UPt2Si2 (space group C2/m) by r2SCAN → mean Bader basin volume (U) 20.2 Å³, mean Bader basin volume (Pt) 20.5 Å³, mean Bader basin volume (Si) 13.0 Å³
L12 Fe3Ga (space group Pm-3m) by r2SCAN → mean Bader basin volume (Fe) 11.8 Å³, mean Bader basin volume (Ga) 13.0 Å³
GdHBrCl (space group P-3m1) by r2SCAN+rVV10 → mean Bader basin volume (Gd) 15.5 Å³, mean Bader basin volume (H) 7.3 Å³, mean Bader basin volume (Br) 33.0 Å³, mean Bader basin volume (Cl) 29.2 Å³
FeVSe4 (space group Cm, #8) by r2SCAN+rVV10 → mean Bader basin volume (Fe) 10.2 Å³, mean Bader basin volume (V) 9.3 Å³, mean Bader basin volume (Se) 24.5 Å³
Fe3Ni13 (space group P-6m2, #187) by r2SCAN → mean Bader basin volume (Fe) 10.1 Å³, mean Bader basin volume (Ni) 10.9 Å³
Cr3GeN (space group P-421m) by r2SCAN → mean Bader basin volume (Cr) 10.9 Å³, mean Bader basin volume (Ge) 20.3 Å³, mean Bader basin volume (N) 10.0 Å³
Cs2Ac2PuO6 (space group C2/m) by r2SCAN+U → mean Bader basin volume (Cs) 35.7 Å³, mean Bader basin volume (Ac) 23.4 Å³, mean Bader basin volume (Pu) 17.1 Å³, mean Bader basin volume (O) 18.1 Å³
C16H8F6O6S2 (space group P-1, #2) by r2SCAN+rVV10 → mean Bader basin volume (C) 9.4 Å³, mean Bader basin volume (H) 6.2 Å³, mean Bader basin volume (O) 16.9 Å³, mean Bader basin volume (S) 5.2 Å³, mean Bader basin volume (F) 14.5 Å³
SmMn7O12 (space group Im-3, #204) by r2SCAN+U → mean Bader basin volume (Sm) 14.3 Å³, mean Bader basin volume (Mn) 8.2 Å³, mean Bader basin volume (O) 11.3 Å³
CrXeF6 (space group P21/c, #14) by r2SCAN+U+rVV10 → mean Bader basin volume (Cr) 6.5 Å³, mean Bader basin volume (Xe) 31.5 Å³, mean Bader basin volume (F) 14.6 Å³
Ba2NiSbN (space group P4/mmm, #123) by r2SCAN+rVV10 → mean Bader basin volume (Ba) 26.2 Å³, mean Bader basin volume (Ni) 19.3 Å³, mean Bader basin volume (Sb) 40.6 Å³, mean Bader basin volume (N) 15.6 Å³
C12H13N5O2S (space group P-1) by r2SCAN+rVV10 → mean Bader basin volume (C) 8.9 Å³, mean Bader basin volume (H) 5.8 Å³, mean Bader basin volume (O) 15.5 Å³, mean Bader basin volume (N) 14.0 Å³, mean Bader basin volume (S) 31.8 Å³
WIr2Pt4 (space group C2/m, #12) by r2SCAN → mean Bader basin volume (W) 12.1 Å³, mean Bader basin volume (Ir) 15.2 Å³, mean Bader basin volume (Pt) 15.6 Å³
Fr2RbYF6 (space group Fm-3m, #225) by r2SCAN → mean Bader basin volume (Fr) 42.2 Å³, mean Bader basin volume (Rb) 24.1 Å³, mean Bader basin volume (Y) 12.1 Å³, mean Bader basin volume (F) 18.0 Å³
Pt2PdGa (space group Fmmm, #69) by r2SCAN → mean Bader basin volume (Pt) 17.3 Å³, mean Bader basin volume (Pd) 14.6 Å³, mean Bader basin volume (Ga) 10.3 Å³
Zr6AlS2 (space group Pnnm) by r2SCAN → mean Bader basin volume (Zr) 18.6 Å³, mean Bader basin volume (Al) 23.4 Å³, mean Bader basin volume (S) 21.2 Å³
Y3Mg9Ag2 (space group Immm, #71) by r2SCAN → mean Bader basin volume (Y) 21.4 Å³, mean Bader basin volume (Mg) 19.3 Å³, mean Bader basin volume (Ag) 44.7 Å³
CrTiSe4 (space group P2/m, #10) by r2SCAN+rVV10 → mean Bader basin volume (Cr) 10.2 Å³, mean Bader basin volume (Ti) 9.4 Å³, mean Bader basin volume (Se) 26.8 Å³
CaCo(PO4)2 (space group C2/m) by r2SCAN+U → mean Bader basin volume (Ca) 12.2 Å³, mean Bader basin volume (Co) 7.4 Å³, mean Bader basin volume (P) 2.8 Å³, mean Bader basin volume (O) 14.8 Å³
TiMnP (space group P-62m, #189) by r2SCAN → mean Bader basin volume (Ti) 9.6 Å³, mean Bader basin volume (Mn) 11.6 Å³, mean Bader basin volume (P) 17.5 Å³
Cs2TcBr5F (space group I4mm, #107) by r2SCAN+rVV10 → mean Bader basin volume (Cs) 37.5 Å³, mean Bader basin volume (Tc) 13.2 Å³, mean Bader basin volume (Br) 35.9 Å³, mean Bader basin volume (F) 19.2 Å³
YCuAl11 (space group C2/m, #12) by r2SCAN → mean Bader basin volume (Y) 16.7 Å³, mean Bader basin volume (Cu) 19.9 Å³, mean Bader basin volume (Al) 16.5 Å³
Y6PdAl2 (space group P42/mnm) by r2SCAN → mean Bader basin volume (Y) 21.7 Å³, mean Bader basin volume (Pd) 31.0 Å³, mean Bader basin volume (Al) 39.1 Å³
Ge3BrCl5 (space group C2/m) by r2SCAN+rVV10 → mean Bader basin volume (Ge) 17.3 Å³, mean Bader basin volume (Br) 36.1 Å³, mean Bader basin volume (Cl) 31.3 Å³
Ca2TaVO6 (space group P-1, #2) by r2SCAN+U → mean Bader basin volume (Ca) 11.8 Å³, mean Bader basin volume (Ta) 8.8 Å³, mean Bader basin volume (V) 7.7 Å³, mean Bader basin volume (O) 12.9 Å³
NdSb (space group Fm-3m) by r2SCAN+rVV10 → mean Bader basin volume (Nd) 21.9 Å³, mean Bader basin volume (Sb) 42.7 Å³
Ba2CaB18 (space group P4/mmm, #123) by r2SCAN → mean Bader basin volume (Ba) 21.6 Å³, mean Bader basin volume (Ca) 13.5 Å³, mean Bader basin volume (B) 9.4 Å³
C10H10AgClN4O4S (space group P21212, #18) by r2SCAN+rVV10 → mean Bader basin volume (Ag) 21.7 Å³, mean Bader basin volume (C) 8.9 Å³, mean Bader basin volume (O) 17.1 Å³, mean Bader basin volume (N) 14.3 Å³, mean Bader basin volume (H) 5.8 Å³, mean Bader basin volume (S) 25.6 Å³
BaSr2Ga4 (space group Immm, #71) by r2SCAN → mean Bader basin volume (Ba) 28.9 Å³, mean Bader basin volume (Sr) 24.0 Å³, mean Bader basin volume (Ga) 33.8 Å³
RbTlCaCl4 (space group I4mm) by r2SCAN+rVV10 → mean Bader basin volume (Rb) 29.4 Å³, mean Bader basin volume (Tl) 35.3 Å³, mean Bader basin volume (Ca) 12.2 Å³, mean Bader basin volume (Cl) 34.9 Å³
Y2MnCrO6 (space group P21/c) by r2SCAN+U → mean Bader basin volume (Y) 11.9 Å³, mean Bader basin volume (Mn) 7.6 Å³, mean Bader basin volume (Cr) 7.5 Å³, mean Bader basin volume (O) 12.0 Å³
V6MnFe (space group P4/mmm) by r2SCAN → mean Bader basin volume (V) 11.7 Å³, mean Bader basin volume (Mn) 15.3 Å³, mean Bader basin volume (Fe) 15.9 Å³